| Compound | Symmetry | Method | 400–700 nm absorption cross section per volume of a sphere in water in the small-particle limit [μm²/μm³] | 700–1350 nm absorption cross section per volume of a sphere in water in the small-particle limit [μm²/μm³] |
|---|---|---|---|---|
| Al5Cu4Ca2 | Fmmm | r²SCAN | 17 | 4.9 |